At the DFT (r2SCAN) level, a neutral Ga-on-Cu antisite in CuGaSn2O6 (space group R3) (40-atom cell) (remark: doubtful: the average over energy may be far from the value at the Fermi level itself, and can even change the other way) shows a density of states within about 0.4 eV of the Fermi level of 0.131 states/eV per atom.
According to MACE-MPA-0 (machine-learned potential), the (110) surface of Mg8Pt2Ni (space group C2/m) (8.5 Å film) has a surface energy of 0.89 J/m2.
At the DFT (PBEsol) level, aluminum at the nickel position in NiMn₂Te₄ (space group I4₁/amd) (1-in-4 replacement) shows a lattice constant a of 7.723 Å, a lattice constant c of 10.92 Å, a mean distance from the doped site to its 4 nearest neighbours of 2.595 Å and a change in volume per atom of 5.301 %.
At the DFT (PBEsol) level, hafnium at the vanadium position in VPt₃ (space group Pm-3m) (1-in-8 replacement) shows a substitution energy of -2.16 eV.
According to AM05, the (11-20) surface of MgTi2C (space group R-3m) (7.7 Å film) has a work function of 2.76 eV.
At the hybrid DFT (HSE06) level, a neutral C-on-Ge antisite (next to 2 Ge and 2 Si) in Ge3Si2C3 (space group Fmm2) (40-atom cell, from the pure elements) shows a defect formation energy of -1.21 eV.
According to mBEEF, the (11-20) face of CaLaPTe (space group R3m) (19.5-Å-thick slab) has an ionization energy of 4.28 eV.
At the PET-OMat-S (machine-learned potential) level, SrZnBiH (space group P3m1) (remark: without LO-TO splitting) shows a top optical phonon of 1205 cm-1.